{"formula": "ordered Rh5Zn0.5Cd0.5", "sg": "I4/mmm, No. 139", "xc": "SOGGA", "density of states within about 0.4 eV of the Fermi level [states/eV per atom]": 1.197, "energy of mixing from Rh5Zn and Rh5Cd in the P4/mmm structure [meV/atom]": 10.24}
{"formula": "MoPd2Zn", "sg": "I4/mmm, No. 139", "xc": "optB86b-vdW", "density of states within about 0.4 eV of the Fermi level [states/eV per atom]": 1.003}
{"formula": "Ti3MoNi2", "sg": "P4/mmm", "xc": "optB88-vdW", "density of states within about 0.4 eV of the Fermi level [states/eV per atom]": 1.119}
{"formula": "ZrZnIn2", "sg": "P4/mmm, No. 123", "xc": "PBEsol", "density of states within about 0.4 eV of the Fermi level [states/eV per atom]": 0.286, "highest zone-centre vibration of the computed cell [cm⁻¹]": 233.5}
{"formula": "Mo3GaC2", "sg": "P63/mmc, No. 194", "case": "on the lattice of V3GaC2", "xc": "HSE06", "density of states within about 0.4 eV of the Fermi level [states/eV per atom]": 0.509}
{"formula": "HfIn5Pt4", "sg": "C2/m, No. 12", "xc": "PBEsol", "density of states within about 0.4 eV of the Fermi level [states/eV per atom]": 0.275, "shear modulus (Hill average) [GPa]": 46.48, "Young's modulus (Hill average) [GPa]": 124.8, "highest zone-centre vibration of the computed cell [cm⁻¹]": 185.0, "energy of mixing from Hf3Pt2 and In3Pt2 in the P-3m1 structure [meV/atom]": -50.21, "Poisson's ratio (Hill average)": 0.343}
{"formula": "ordered Sn0.2Ge0.8", "sg": "C2/m, No. 12", "xc": "PBEsol", "density of states within about 0.4 eV of the Fermi level [states/eV per atom]": 0.071, "highest zone-centre vibration of the computed cell [cm⁻¹]": 274.7}
{"formula": "In2AlGaN3As", "sg": "Cm, No. 8", "xc": "HSE06", "density of states within about 0.4 eV of the Fermi level [states/eV per atom]": 0.091}
{"formula": "TiAgGa", "sg": "Amm2", "xc": "LDA", "density of states within about 0.4 eV of the Fermi level [states/eV per atom]": 0.746}
{"formula": "BaSrNi2Si2", "sg": "Imma, No. 74", "xc": "r2SCAN", "density of states within about 0.4 eV of the Fermi level [states/eV per atom]": 0.656, "highest zone-centre vibration of the computed cell [cm⁻¹]": 357.9, "energy of mixing from BaNiSi and SrNiSi in the P4/nmm structure [meV/atom]": 0.859}
{"formula": "HfV2S2Se3Te", "sg": "Cm, No. 8", "xc": "optPBE-vdW", "density of states within about 0.4 eV of the Fermi level [states/eV per atom]": 0.502, "spin polarisation near the Fermi level [%]": 34.74, "largest spin moment on one atom [μB]": 1.015, "energy of mixing from Hf3S2Se3Te and V3S2Se3Te in the Cm structure [meV/atom]": 33.49}
{"formula": "TaNb2Ag6In3", "sg": "Cmmm, No. 65", "xc": "BEEF-vdW", "density of states within about 0.4 eV of the Fermi level [states/eV per atom]": 0.646}
{"formula": "SrAg4Zn", "sg": "P-6m2, No. 187", "xc": "HSE06", "remark": "doubtful", "density of states within about 0.4 eV of the Fermi level [states/eV per atom]": 0.323}
{"formula": "CaAuAgSiGe", "sg": "C2221", "xc": "r2SCAN", "density of states within about 0.4 eV of the Fermi level [states/eV per atom]": 0.280, "highest zone-centre vibration of the computed cell [cm⁻¹]": 372.3, "energy of mixing from CaAuAgGe2 and CaAuAgSi2 in the I-4m2 structure [meV/atom]": -0.881}
{"formula": "NbTe", "sg": "P-6m2, No. 187", "xc": "r2SCAN", "density of states within about 0.4 eV of the Fermi level [states/eV per atom]": 0.653}
{"formula": "1T-NbS2", "sg": "P-3m1, No. 164", "xc": "HSE06+D3(BJ)", "density of states within about 0.4 eV of the Fermi level [states/eV per atom]": 0.396}
{"formula": "Ba2P", "sg": "I4/mmm", "xc": "LDA", "remark": "doubtful", "density of states within about 0.4 eV of the Fermi level [states/eV per atom]": 0.618}
{"formula": "YAgSn", "sg": "P-6m2", "xc": "HSE06", "density of states within about 0.4 eV of the Fermi level [states/eV per atom]": 0.229}
{"formula": "BaCdAu2Ag", "sg": "F222, No. 22", "xc": "LDA (VWN)", "density of states within about 0.4 eV of the Fermi level [states/eV per atom]": 0.405}
{"formula": "MoFe3Si2", "sg": "P4/mmm, No. 123", "xc": "PBEsol", "density of states within about 0.4 eV of the Fermi level [states/eV per atom]": 0.636, "highest zone-centre vibration of the computed cell [cm⁻¹]": 441.0}
{"formula": "Ta4NbMo2", "sg": "Cmmm", "xc": "HSE12", "density of states within about 0.4 eV of the Fermi level [states/eV per atom]": 0.555, "energy of mixing from Ta4Nb3 and Ta4Mo3 in the P6/mmm structure [meV/atom]": -12.89}
{"formula": "Sr6AlFeO2", "sg": "Fm-3m, No. 225", "xc": "N12", "density of states within about 0.4 eV of the Fermi level [states/eV per atom]": 0.929, "spin polarisation near the Fermi level [%]": -53.81, "highest zone-centre vibration of the computed cell [cm⁻¹]": 302.8, "largest spin moment on one atom [μB]": 2.551}
{"formula": "TiHf2Ge6", "sg": "C222, No. 21", "xc": "r2SCAN", "density of states within about 0.4 eV of the Fermi level [states/eV per atom]": 0.385, "highest zone-centre vibration of the computed cell [cm⁻¹]": 260.0}
{"formula": "CoNiP", "sg": "P4/nmm, No. 129", "xc": "HSE06", "remark": "doubtful: the average over energy may be far from the value at the Fermi level itself, and can even change the other way", "density of states within about 0.4 eV of the Fermi level [states/eV per atom]": 0.188}
{"formula": "TiRhSi", "sg": "Pnma, No. 62", "xc": "LDA", "density of states within about 0.4 eV of the Fermi level [states/eV per atom]": 0.728}
{"formula": "ZrV2Nb3", "sg": "Imm2, No. 44", "xc": "r2SCAN", "density of states within about 0.4 eV of the Fermi level [states/eV per atom]": 1.349, "energy of mixing from VNb and ZrNb in the Fd-3m structure [meV/atom]": 26.88}
{"formula": "TiCu", "sg": "Cmmm, No. 65", "xc": "optB88-vdW", "density of states within about 0.4 eV of the Fermi level [states/eV per atom]": 1.109}
{"formula": "CuRuCo4Ni4", "sg": "P2/m, No. 10", "xc": "HSEsol", "density of states within about 0.4 eV of the Fermi level [states/eV per atom]": 0.374, "spin polarisation near the Fermi level [%]": -43.01, "largest spin moment on one atom [μB]": 2.159, "energy of mixing from RuCo2Ni2 and CuCo2Ni2 in the R-3m structure [meV/atom]": -27.63}
{"formula": "MgY2In", "sg": "Immm, No. 71", "xc": "AM05", "density of states within about 0.4 eV of the Fermi level [states/eV per atom]": 0.706}
{"formula": "Ba3La3AlGa2Si3", "sg": "C2, No. 5", "case": "on the lattice of Ca3La3AlGa2Si3", "xc": "AM05", "density of states within about 0.4 eV of the Fermi level [states/eV per atom]": 0.683}
{"formula": "ScCo2NiC", "sg": "P4/mmm", "xc": "r2SCAN", "density of states within about 0.4 eV of the Fermi level [states/eV per atom]": 0.632}
{"formula": "Ge2Si3C2", "sg": "R3m, No. 160", "xc": "LDA", "density of states within about 0.4 eV of the Fermi level [states/eV per atom]": 0.140}